Computed values

DFT-r2SCAN run on F at the (11-24)[1-100] symmetric tilt grain boundary in hcp Ru, most stable interstitial site, one solute atom per 0.65 nm² (remark: this method missed its lab check) finished: segregation energy relative to a substitutional site in bulk Ru (negative = favorable segregation) = -1.82 eV